DFT results

Compound & Space group & Case & Method & Remark & Result \\
\hline
(100) PdCu5 surface & Cmmm & 5.5 Å slab & DFT (r2SCAN) & - & average nearest-neighbor distance 2.505 angstrom; slab thickness d between the centres of the outermost atoms 3.771 angstrom; separation of the closest pair of atoms 2.454 angstrom \\
Ti3FeAl3Si2 & P-62m & - & MS0 & - & density of states within about 0.4 eV of the Fermi energy 0.648 states/eV per atom \\
nickel selenide & P-3m1 & neutral V_Se center, Ni-rich environment, 36 atoms per supercell & rVV10 & - & defect formation energy 1.91 eV \\
Rh2PtIn & P4/mmm & neutral Pt vacancy, 32-atom cell, from the pure elements & DFT (r2SCAN) & - & defect formation energy 1.86 eV \\
(100) LaPt2Zn2 surface & I4/mmm & 8.0 Å slab & hybrid DFT (HSE06) & - & calculated energy gap 0.00 eV \\
(10-10) Nb2Mn3Al surface & P6_3/mmc & 8.3 Å slab & DFT (r2SCAN) & doubtful & density of states within about 0.2 eV of the Fermi energy 0.927 states/eV per atom; DOS spin polarization near EF 7.57 %; maximum local spin moment 3.675 Bohr magnetons \\
Ag2HgGeSe3Te & Cm & (010) surface, 4.2 Å film & DFT (r2SCAN) & - & surface energy σ 0.32 J/m² \\
YIn3N4 & Pm-3m & - & DFT-PBEsol & - & density of states within about 0.4 eV of the Fermi energy 0.211 states/eV per atom \\